At the r²SCAN level, a (10-17)-oriented surface of layered lithium cobalt oxide (without spin polarization) shows a surface formation energy of 1.46 J m-2.

At the GGA-PBEsol level, a (112)-oriented surface of titanium gallium aluminum germanide (Ti2GaAl4Ge) (C2/m) shows a surface formation energy of 1.51 J m-2.

According to r²SCAN, a (100)-oriented surface of silver antimonate (AgSbO3) (F-43m) (remark: may be polar) has a surface formation energy of 1.40 J m-2.

At the GGA-PBEsol level, the (601) surface of ZrPt5Al (C2/m) shows a surface formation energy of 2.25 J m-2.

At the r²SCAN+rVV10 level, a (310)-oriented surface of Zr15Ag2Hg2Sn intermetallic (P4_2/m) shows a surface formation energy of 2.12 J m-2.

According to r²SCAN+rVV10, a (0001)-oriented surface of calcium beryllium antimonide (CaBe2Sb2) (P-3m1) has a surface formation energy of 0.43 J m-2.

At the r²SCAN level, a (100)-oriented surface of calcium thorium hafnium nitride (Ca2Th3Hf5N10) (C2/m) shows a surface formation energy of 1.28 J m-2.

According to r²SCAN+rVV10, the (10-10) surface of Ac3BiS3 (R3c) (remark: may be polar) has a surface formation energy of 0.81 J m-2.